Relaxed structures from a DFT study of F on N's site at the coherent twin boundary through the cations on (111) in ZrN (Fm-3m)

They can include metastable forms and reference structures, such as a clean host or a free molecule. Learned potentials proposed many of the starting structures, and made any amorphous part.

A guest at one site (FN125Zr126), relaxed in r2SCAN:
252
Lattice="9.7285 0 0 -4.8643 8.4252 0 0 0 37.2119" pbc="T T T"
Zr 1.62 0.935 1.265
Zr 4.864 0.933 1.262
Zr 8.109 0.935 1.265
Zr 0 3.747 1.252
Zr 3.24 3.746 1.262
Zr 6.488 3.746 1.262
Zr -1.619 6.552 1.252
Zr 1.619 6.552 1.252
Zr 4.864 6.555 1.265
N 0 1.875 2.572
N 3.253 1.878 2.567
N 6.475 1.878 2.567
N -1.617 4.683 2.578
N 1.617 4.683 2.578
N 4.864 4.669 2.567
N -3.24 7.488 2.572
N 0 7.484 2.578
N 3.24 7.488 2.572
Zr 0 0 3.918
Zr 3.234 0.014 3.894
Zr 6.494 0.014 3.894
Zr 1.629 2.794 3.894
Zr 4.864 2.808 3.916
Zr 8.099 2.794 3.894
Zr 0 5.617 3.936
Zr 3.259 5.617 3.894
Zr 6.47 5.617 3.894
N 0 3.768 5.226
N -1.601 6.541 5.226
N 1.601 6.541 5.226
N 1.616 0.933 5.268
N 4.864 0.934 5.251
N 8.113 0.933 5.268
N 3.241 3.745 5.251
N 6.487 3.745 5.251
N 4.864 6.559 5.268
Zr 0 2.016 6.45
Zr -3.118 7.417 6.45
Zr 3.118 7.417 6.45
Zr 3.232 1.866 6.567
Zr 6.496 1.866 6.567
Zr -1.633 4.674 6.574
Zr 1.633 4.674 6.574
Zr 4.864 4.693 6.567
Zr 0 7.503 6.574
F 0 0 7.759
N 4.864 2.808 7.844
N 0 5.617 7.847
N 3.213 0.003 7.863
N 6.515 0.003 7.863
N 1.61 2.781 7.863
N 8.119 2.781 7.863
N 3.261 5.641 7.863
N 6.468 5.641 7.863
Zr 4.864 0.94 9.253
Zr 1.698 0.98 9.332
Zr 8.03 0.98 9.332
Zr 0 3.738 9.251
Zr 3.246 3.742 9.253
Zr 6.482 3.742 9.253
Zr 4.864 6.464 9.332
Zr -1.627 6.556 9.251
Zr 1.627 6.556 9.251
N 0 0 10.565
N 3.252 0.004 10.671
N 6.477 0.004 10.671
N 1.629 2.814 10.671
N 4.864 2.808 10.671
N 8.099 2.814 10.671
N 0 5.617 10.651
N 3.242 5.607 10.671
N 6.487 5.607 10.671
Zr 0 1.856 11.922
Zr 3.251 1.877 11.948
Zr 6.478 1.877 11.948
Zr -1.623 4.68 11.936
Zr 1.623 4.68 11.936
Zr 4.864 4.672 11.948
Zr -3.257 7.497 11.922
Zr 0 7.491 11.936
Zr 3.257 7.497 11.922
N 0 3.743 13.243
N -1.623 6.554 13.243
N 1.623 6.554 13.243
N 1.624 0.937 13.252
N 4.864 0.936 13.257
N 8.105 0.937 13.252
N 3.243 3.745 13.257
N 6.486 3.745 13.257
N 4.864 6.55 13.252
Zr 0 0 14.602
Zr -1.618 2.812 14.6
Zr 1.618 2.812 14.6
Zr 4.864 2.808 14.603
Zr -3.238 5.618 14.6
Zr 0 5.617 14.607
Zr 3.238 5.618 14.6
Zr -1.62 8.42 14.6
Zr 1.62 8.42 14.6
N 0 1.87 15.917
N 3.241 1.871 15.916
N 6.488 1.871 15.916
N -1.623 4.68 15.917
N 1.623 4.68 15.917
N 4.864 4.683 15.916
N -3.245 7.49 15.917
N 0 7.49 15.917
N 3.245 7.49 15.917
Zr 1.622 0.936 17.228
Zr 4.864 0.937 17.23
Zr 8.107 0.936 17.228
Zr 0 3.745 17.224
Zr 3.243 3.744 17.23
Zr 6.485 3.744 17.23
Zr -1.621 6.553 17.224
Zr 1.621 6.553 17.224
Zr 4.864 6.552 17.228
N 0 0 18.555
N -1.62 2.808 18.557
N 1.62 2.808 18.557
N 4.864 2.808 18.559
N -3.242 5.618 18.557
N 0 5.617 18.556
N 3.242 5.618 18.557
N -1.622 8.424 18.557
N 1.622 8.424 18.557
Zr 0 1.873 19.886
Zr 3.243 1.872 19.885
Zr 6.486 1.872 19.885
Zr -1.622 4.68 19.887
Zr 1.622 4.68 19.887
Zr 4.864 4.681 19.885
Zr -3.243 7.489 19.886
Zr 0 7.489 19.887
Zr 3.243 7.489 19.886
N 1.622 0.937 21.195
N 4.864 0.936 21.195
N 8.106 0.937 21.195
N 0 3.745 21.196
N 3.243 3.744 21.195
N 6.485 3.744 21.195
N -1.621 6.553 21.196
N 1.621 6.553 21.196
N 4.864 6.552 21.195
Zr 0 0 22.513
Zr 3.243 0 22.512
Zr 6.486 0 22.512
Zr -1.622 2.808 22.512
Zr 1.622 2.808 22.512
Zr 4.864 2.808 22.512
Zr -3.243 5.617 22.512
Zr 0 5.617 22.511
Zr 3.243 5.617 22.512
N 0 1.872 23.865
N 3.242 1.872 23.865
N 6.487 1.872 23.865
N -1.621 4.681 23.865
N 1.621 4.681 23.865
N 4.864 4.682 23.865
N -3.243 7.489 23.865
N 0 7.489 23.865
N 3.243 7.489 23.865
Zr 1.621 0.936 25.175
Zr 4.864 0.937 25.175
Zr 8.107 0.936 25.175
Zr 0 3.744 25.175
Zr 3.243 3.744 25.175
Zr 6.485 3.744 25.175
Zr -1.622 6.553 25.175
Zr 1.622 6.553 25.175
Zr 4.864 6.553 25.175
N 0 0 26.448
N 3.243 0 26.449
N 6.486 0 26.449
N -1.622 2.808 26.449
N 1.622 2.808 26.449
N -3.243 5.617 26.449
N 0 5.617 26.449
N 3.243 5.617 26.449
N 4.864 2.808 26.45
Zr 0 1.873 27.849
Zr 3.243 1.872 27.849
Zr 6.486 1.872 27.849
Zr -1.621 4.681 27.849
Zr 1.621 4.681 27.849
Zr 4.864 4.681 27.849
Zr -3.242 7.489 27.849
Zr 0 7.488 27.849
Zr 3.242 7.489 27.849
N 0 0 29.247
N 3.242 0.001 29.25
N 6.486 0.001 29.25
N -1.622 2.808 29.25
N 1.622 2.808 29.25
N 4.864 2.808 29.253
N -3.244 5.617 29.25
N 0 5.617 29.253
N 3.244 5.617 29.25
Zr 1.62 0.935 30.536
Zr 4.864 0.936 30.533
Zr 8.108 0.935 30.536
Zr 0 3.742 30.531
Zr 3.243 3.745 30.533
Zr 6.486 3.745 30.533
Zr -1.624 6.554 30.531
Zr 1.624 6.554 30.531
Zr 4.864 6.554 30.536
N 0 1.875 31.839
N 3.245 1.873 31.836
N 6.484 1.873 31.836
N -1.62 4.681 31.838
N 1.62 4.681 31.838
N 4.864 4.678 31.836
N -3.24 7.487 31.839
N 0 7.488 31.838
N 3.24 7.487 31.839
Zr 0 0 33.181
Zr 3.242 0.004 33.187
Zr 6.486 0.004 33.187
Zr 1.624 2.806 33.187
Zr 4.864 2.808 33.184
Zr 8.104 2.806 33.187
Zr 0 5.617 33.188
Zr 3.246 5.616 33.187
Zr 6.482 5.616 33.187
N 1.618 0.934 34.51
N 4.864 0.934 34.509
N 8.111 0.934 34.51
N 0 3.745 34.505
N 3.241 3.746 34.509
N 6.488 3.746 34.509
N -1.621 6.553 34.505
N 1.621 6.553 34.505
N 4.864 6.557 34.51
Zr 0 1.877 35.82
Zr 3.244 1.873 35.818
Zr 6.485 1.873 35.818
Zr -1.619 4.682 35.826
Zr 1.619 4.682 35.826
Zr 4.864 4.68 35.818
Zr -3.239 7.487 35.82
Zr 0 7.487 35.826
Zr 3.239 7.487 35.82
N 0 0 37.143
N 3.242 0.005 37.149
N 6.487 0.005 37.149
N 1.625 2.805 37.149
N 8.104 2.805 37.149
N 0 5.617 37.145
N 3.248 5.615 37.149
N 6.481 5.615 37.149
N 4.864 2.808 37.152

A guest at one site (FN125Zr126), relaxed in r2SCAN:
252
Lattice="9.7285 0 0 -4.8643 8.4252 0 0 0 37.2119" pbc="T T T"
Zr 4.852 0.957 1.246
Zr 8.119 0.957 1.246
Zr -0.012 3.724 1.246
Zr 3.255 3.724 1.246
Zr -1.646 6.553 1.246
Zr 4.889 6.553 1.246
Zr 1.621 0.936 1.282
Zr 6.486 3.745 1.283
Zr 1.621 6.553 1.28
N 0.011 1.866 2.611
N 3.232 1.866 2.611
N 6.486 1.866 2.564
N -1.616 4.684 2.564
N 1.621 4.702 2.563
N 4.859 4.684 2.564
N -3.243 7.502 2.611
N 0.018 7.479 2.563
N 3.225 7.479 2.563
Zr 1.621 2.959 3.806
Zr -1.491 8.35 3.806
Zr 4.734 8.35 3.806
Zr 6.486 0.027 3.928
Zr -1.619 2.807 3.901
Zr 4.862 2.807 3.901
Zr -3.243 5.619 3.901
Zr -0.023 5.604 3.928
Zr 3.266 5.604 3.928
F 1.621 0.936 5.287
N 4.81 0.94 5.262
N 8.161 0.94 5.262
N 0.024 3.696 5.262
N 3.219 3.696 5.262
N 6.486 3.745 5.256
N -1.652 6.598 5.262
N 1.621 6.553 5.252
N 4.895 6.598 5.262
Zr 6.486 1.853 6.532
Zr -1.604 4.691 6.532
Zr 4.847 4.691 6.532
Zr 1.621 4.678 6.568
Zr -0.002 7.49 6.568
Zr 3.245 7.49 6.568
Zr -0.127 1.946 6.681
Zr 3.37 1.946 6.681
Zr -3.243 7.342 6.681
N 0.009 0.005 7.827
N 3.233 0.005 7.827
N 1.621 2.798 7.827
N 6.486 0 7.856
N 4.881 2.818 7.869
N 8.091 2.818 7.869
N 0 5.617 7.856
N 3.243 5.617 7.856
N 6.486 5.598 7.869
Zr 1.621 0.936 9.24
Zr 6.486 3.745 9.246
Zr 1.621 6.553 9.246
Zr 4.872 0.928 9.268
Zr 8.1 0.928 9.268
Zr 0.004 3.755 9.268
Zr 3.239 3.755 9.268
Zr -1.61 6.551 9.268
Zr 4.853 6.551 9.268
N 0.004 0.002 10.653
N 3.239 0.002 10.653
N -1.621 2.808 10.661
N 1.621 2.804 10.653
N 4.864 2.808 10.661
N -3.243 5.617 10.661
N 0.005 5.62 10.658
N 3.237 5.62 10.658
N 1.621 8.419 10.658
Zr -0.001 1.873 11.939
Zr 3.244 1.873 11.939
Zr 6.486 1.876 11.942
Zr -1.625 4.679 11.942
Zr 1.621 4.684 11.948
Zr 4.868 4.679 11.942
Zr -3.243 7.488 11.939
Zr 0.003 7.488 11.948
Zr 3.24 7.488 11.948
N 1.621 0.936 13.242
N 4.863 0.937 13.246
N 8.108 0.937 13.246
N 0 3.743 13.246
N 3.243 3.743 13.246
N -1.622 6.554 13.246
N 4.865 6.554 13.246
N 6.486 3.745 13.251
N 1.621 6.553 13.252
Zr 0.001 0 14.597
Zr 3.242 0 14.597
Zr 6.486 0 14.595
Zr -1.62 2.808 14.594
Zr 1.621 2.808 14.597
Zr 4.863 2.808 14.594
Zr -3.243 5.618 14.594
Zr 0 5.617 14.595
Zr 3.243 5.617 14.595
N -0.001 1.873 15.917
N 3.244 1.873 15.917
N 6.486 1.873 15.917
N -1.622 4.68 15.917
N 1.621 4.681 15.916
N 4.865 4.68 15.917
N -3.243 7.488 15.917
N 0 7.489 15.916
N 3.243 7.489 15.916
Zr 1.621 0.936 17.227
Zr 4.864 0.936 17.228
Zr 8.108 0.936 17.228
Zr 0 3.744 17.228
Zr 3.242 3.744 17.228
Zr 6.486 3.745 17.23
Zr -1.621 6.553 17.228
Zr 1.621 6.553 17.229
Zr 4.864 6.553 17.228
N 0 0 18.555
N 3.243 0 18.555
N 6.486 0 18.555
N -1.622 2.808 18.555
N 1.621 2.808 18.555
N 4.864 2.808 18.555
N -3.243 5.617 18.555
N 0 5.617 18.555
N 3.243 5.617 18.555
Zr -0.001 1.873 19.881
Zr 3.244 1.873 19.881
Zr 6.486 1.872 19.881
Zr -1.621 4.681 19.881
Zr 1.621 4.68 19.883
Zr 4.864 4.681 19.881
Zr -3.243 7.488 19.881
Zr -0.001 7.489 19.883
Zr 3.243 7.489 19.883
N 1.621 0.936 21.192
N 4.865 0.936 21.193
N 8.107 0.936 21.193
N 0 3.745 21.193
N 3.243 3.745 21.193
N 6.486 3.745 21.194
N -1.621 6.553 21.193
N 1.621 6.553 21.193
N 4.864 6.553 21.193
Zr 0 0 22.515
Zr 3.242 0 22.515
Zr 6.486 0 22.514
Zr -1.62 2.808 22.513
Zr 1.621 2.808 22.515
Zr 4.863 2.808 22.513
Zr -3.243 5.618 22.513
Zr 0 5.617 22.514
Zr 3.243 5.617 22.514
N -0.001 1.873 23.863
N 3.243 1.873 23.863
N 6.486 1.873 23.863
N -1.622 4.68 23.863
N 1.621 4.681 23.863
N 4.865 4.68 23.863
N -3.243 7.488 23.863
N 0 7.489 23.863
N 3.243 7.489 23.863
Zr 1.621 0.936 25.167
Zr 4.865 0.936 25.169
Zr 8.107 0.936 25.169
Zr 0 3.745 25.169
Zr 3.243 3.745 25.169
Zr 6.486 3.745 25.171
Zr -1.621 6.553 25.169
Zr 1.621 6.553 25.17
Zr 4.864 6.553 25.169
N 0.001 0.001 26.45
N 3.241 0.001 26.45
N 6.486 0 26.45
N -1.621 2.808 26.449
N 1.621 2.807 26.45
N 4.864 2.808 26.449
N -3.243 5.617 26.449
N 0 5.617 26.45
N 3.243 5.617 26.45
Zr 6.486 1.872 27.849
Zr -1.621 4.681 27.849
Zr 4.864 4.681 27.849
Zr -0.001 1.873 27.85
Zr 3.244 1.873 27.85
Zr 1.621 4.681 27.85
Zr -3.243 7.488 27.85
Zr 0 7.489 27.85
Zr 3.243 7.489 27.85
N 4.866 2.809 29.249
N 8.106 2.809 29.249
N 6.486 5.615 29.249
N 6.486 0 29.251
N 1.621 2.811 29.254
N 0 5.617 29.251
N 3.243 5.617 29.251
N -1.619 8.424 29.254
N 4.862 8.424 29.254
Zr 1.621 0.936 30.513
Zr 4.867 0.94 30.528
Zr 8.104 0.94 30.528
Zr -0.005 3.745 30.528
Zr 3.248 3.745 30.528
Zr 6.486 3.745 30.532
Zr -1.623 6.548 30.528
Zr 4.866 6.548 30.528
Zr 1.621 6.553 30.521
N 0.009 1.867 31.836
N 3.234 1.867 31.836
N 6.486 1.865 31.832
N -1.615 4.684 31.832
N 1.621 4.681 31.833
N 4.858 4.684 31.832
N -3.243 7.499 31.836
N 0 7.489 31.833
N 3.242 7.489 31.833
Zr 6.486 0.002 33.191
Zr 1.621 2.814 33.191
Zr 4.873 2.814 33.181
Zr 8.098 2.814 33.181
Zr -0.002 5.616 33.191
Zr 3.245 5.616 33.191
Zr 6.486 5.606 33.181
Zr -1.616 8.422 33.191
Zr 4.859 8.422 33.191
N 1.621 0.936 34.491
N 4.86 0.94 34.504
N 8.112 0.94 34.504
N -0.001 3.739 34.504
N 3.244 3.739 34.504
N 6.486 3.745 34.519
N -1.627 6.555 34.504
N 1.621 6.553 34.499
N 4.87 6.555 34.504
Zr 0.007 1.868 35.82
Zr 3.236 1.868 35.82
Zr 6.486 1.864 35.814
Zr -1.615 4.685 35.814
Zr 1.621 4.685 35.807
Zr 4.857 4.685 35.814
Zr -3.243 7.497 35.82
Zr 0.004 7.487 35.807
Zr 3.239 7.487 35.807
N 1.621 2.815 37.14
N 4.879 2.817 37.131
N 8.092 2.817 37.131
N 6.486 5.599 37.131
N -1.615 8.422 37.14
N 4.858 8.422 37.14
N 0.006 5.62 37.153
N 3.237 5.62 37.153
N 1.621 8.419 37.153

A guest at one site (FN125Zr126), relaxed in r2SCAN:
252
Lattice="9.7285 0 0 -4.8643 8.4252 0 0 0 37.2119" pbc="T T T"
Zr 1.497 0.864 1.158
Zr 4.989 0.864 1.158
Zr 3.243 3.889 1.158
Zr 8.107 0.953 1.287
Zr 0.007 3.74 1.267
Zr 6.479 3.74 1.267
Zr 1.607 6.544 1.287
Zr 4.879 6.544 1.287
Zr -1.621 6.561 1.267
N 0.043 1.873 2.582
F 3.243 1.872 2.564
N 6.443 1.873 2.582
N 1.642 4.643 2.582
N 4.844 4.643 2.582
N -1.621 4.681 2.593
N -3.22 7.526 2.582
N -0.022 7.526 2.582
N 3.243 7.489 2.588
Zr 0.012 0.007 3.911
Zr 6.473 0.007 3.911
Zr 8.107 2.786 3.895
Zr 0.019 5.628 3.895
Zr 3.243 5.603 3.911
Zr 6.466 5.628 3.895
Zr 1.499 2.879 4.018
Zr 4.987 2.879 4.018
Zr -1.621 8.284 4.018
N 1.622 0.937 5.251
N 4.863 0.937 5.251
N 8.107 0.937 5.274
N 3.243 3.743 5.251
N -0.017 3.754 5.274
N 6.503 3.754 5.274
N -1.621 6.533 5.274
N 1.621 6.553 5.274
N 4.865 6.553 5.274
Zr 3.243 1.872 6.543
Zr 0.008 1.858 6.586
Zr 6.478 1.858 6.586
Zr -1.621 4.681 6.554
Zr 1.638 4.681 6.586
Zr 4.848 4.681 6.586
Zr -3.251 7.503 6.586
Zr 0.008 7.503 6.586
Zr 3.243 7.489 6.559
N 3.243 0 7.863
N -1.621 2.811 7.857
N 1.621 2.809 7.863
N 4.865 2.809 7.863
N -3.241 5.615 7.857
N -0.002 5.615 7.857
N 3.243 5.628 7.87
N 1.631 8.42 7.87
N 4.855 8.42 7.87
Zr 1.624 0.938 9.262
Zr 4.861 0.938 9.262
Zr 8.107 0.937 9.263
Zr -0.003 3.746 9.266
Zr 3.243 3.741 9.262
Zr 6.488 3.746 9.266
Zr -1.621 6.55 9.266
Zr 1.621 6.552 9.263
Zr 4.865 6.552 9.263
N 6.487 -0.001 10.666
N 9.727 -0.001 10.666
N 1.62 2.809 10.661
N 4.866 2.809 10.661
N 8.107 2.806 10.661
N 0.002 5.618 10.661
N 3.243 5.618 10.666
N 6.484 5.618 10.661
N -1.621 8.423 10.661
Zr 0.001 1.872 11.933
Zr 3.243 1.872 11.939
Zr 6.485 1.872 11.933
Zr -1.621 4.681 11.933
Zr 1.622 4.68 11.933
Zr 4.864 4.68 11.933
Zr -3.242 7.49 11.933
Zr -0.001 7.49 11.933
Zr 3.243 7.489 11.936
N 1.62 0.935 13.246
N 4.865 0.935 13.246
N 8.107 0.937 13.246
N 0.001 3.744 13.244
N 3.243 3.746 13.246
N 6.485 3.744 13.244
N -1.621 6.554 13.244
N 1.621 6.553 13.246
N 4.865 6.553 13.246
Zr 0 0 14.598
Zr 3.243 0 14.599
Zr 6.486 0 14.598
Zr -1.621 2.81 14.598
Zr 1.621 2.808 14.599
Zr 4.864 2.808 14.599
Zr -3.242 5.616 14.598
Zr -0.001 5.616 14.598
Zr 3.243 5.617 14.598
N -0.001 1.872 15.915
N 3.243 1.872 15.912
N 6.486 1.872 15.915
N -1.621 4.681 15.916
N 1.622 4.681 15.915
N 4.864 4.681 15.915
N -3.244 7.489 15.915
N 0.001 7.489 15.915
N 3.243 7.489 15.914
Zr 1.624 0.937 17.223
Zr 4.862 0.937 17.223
Zr 8.107 0.936 17.223
Zr 0 3.745 17.222
Zr 3.243 3.742 17.223
Zr 6.486 3.745 17.222
Zr -1.621 6.553 17.222
Zr 1.622 6.553 17.223
Zr 4.864 6.553 17.223
N 0 0 18.552
N 6.486 0 18.552
N -1.621 2.809 18.552
N 1.621 2.809 18.554
N 4.865 2.809 18.554
N -3.243 5.617 18.552
N 0 5.617 18.552
N 3.243 5.617 18.552
N -1.621 8.424 18.554
Zr 0 1.872 19.882
Zr 3.243 1.872 19.883
Zr 6.486 1.872 19.882
Zr -1.621 4.681 19.882
Zr 1.622 4.681 19.882
Zr 4.864 4.681 19.882
Zr -3.244 7.489 19.882
Zr 0.001 7.489 19.882
Zr 3.243 7.489 19.884
N 1.622 0.937 21.191
N 4.863 0.937 21.191
N 8.107 0.936 21.191
N 0 3.744 21.19
N 3.243 3.743 21.191
N 6.485 3.744 21.19
N -1.621 6.553 21.19
N 1.621 6.553 21.191
N 4.864 6.553 21.191
Zr 0 0 22.507
Zr 6.485 0 22.507
Zr -1.621 2.809 22.508
Zr 1.62 2.809 22.508
Zr 4.866 2.809 22.508
Zr -3.243 5.617 22.508
Zr 0 5.617 22.508
Zr 3.243 5.616 22.507
Zr -1.621 8.424 22.508
N 0 1.871 23.86
N 3.243 1.872 23.86
N 6.486 1.871 23.86
N -1.621 4.681 23.86
N 1.622 4.681 23.86
N 4.863 4.681 23.86
N -3.244 7.49 23.86
N 0.001 7.49 23.86
N 3.243 7.489 23.861
Zr 1.621 0.936 25.171
Zr 4.865 0.936 25.171
Zr 8.107 0.937 25.17
Zr 0 3.745 25.168
Zr 3.243 3.745 25.171
Zr 6.486 3.745 25.168
Zr -1.621 6.553 25.168
Zr 1.621 6.552 25.17
Zr 4.865 6.552 25.17
N 0 0 26.444
N 6.486 0 26.444
N -1.621 2.809 26.444
N 1.621 2.809 26.443
N 4.865 2.809 26.443
N -3.243 5.617 26.444
N 0 5.617 26.444
N 3.243 5.617 26.444
N -1.621 8.424 26.443
Zr 0 1.872 27.844
Zr 3.243 1.872 27.843
Zr 6.485 1.872 27.844
Zr -1.621 4.681 27.842
Zr 1.622 4.68 27.844
Zr 4.864 4.68 27.844
Zr -3.243 7.489 27.844
Zr 0 7.489 27.844
Zr 3.243 7.489 27.844
N 0 0 29.245
N 3.243 0.002 29.245
N 6.485 0 29.245
N -1.621 2.808 29.245
N 1.623 2.808 29.245
N 4.863 2.808 29.245
N -3.244 5.617 29.245
N 0.001 5.617 29.245
N 3.243 5.616 29.245
Zr 1.619 0.935 30.528
Zr 4.866 0.935 30.528
Zr 8.107 0.931 30.532
Zr 0 3.744 30.521
Zr 3.243 3.747 30.528
Zr 6.485 3.744 30.521
Zr -1.621 6.553 30.521
Zr 1.626 6.555 30.532
Zr 4.86 6.555 30.532
N 0.001 1.879 31.833
N 3.243 1.872 31.826
N 6.484 1.879 31.833
N -1.621 4.681 31.835
N 1.617 4.676 31.833
N 4.869 4.676 31.833
N -3.237 7.487 31.833
N -0.006 7.487 31.833
N 3.243 7.489 31.826
Zr 3.243 0.006 33.185
Zr 1.627 2.805 33.185
Zr 4.859 2.805 33.185
Zr 8.107 2.8 33.184
Zr 0.008 5.621 33.184
Zr 3.243 5.627 33.173
Zr 6.478 5.621 33.184
Zr 1.63 8.42 33.173
Zr 4.855 8.42 33.173
N 1.621 0.936 34.498
N 4.864 0.936 34.498
N 8.107 0.934 34.508
N 3.243 3.745 34.498
N -0.014 3.752 34.489
N 6.499 3.752 34.489
N -1.621 6.537 34.489
N 1.623 6.554 34.508
N 4.862 6.554 34.508
Zr 0.008 1.888 35.805
Zr 3.243 1.872 35.839
Zr 6.478 1.888 35.805
Zr -1.621 4.681 35.832
Zr 1.612 4.666 35.805
Zr 4.874 4.666 35.805
Zr -3.225 7.488 35.805
Zr -0.018 7.488 35.805
Zr 3.243 7.489 35.833
N -1.621 2.807 37.143
N -3.244 5.617 37.143
N 0.001 5.617 37.143
N 3.243 5.639 37.135
N 1.641 8.414 37.135
N 4.845 8.414 37.135
N 3.243 0.011 37.169
N 1.631 2.803 37.169
N 4.855 2.803 37.169
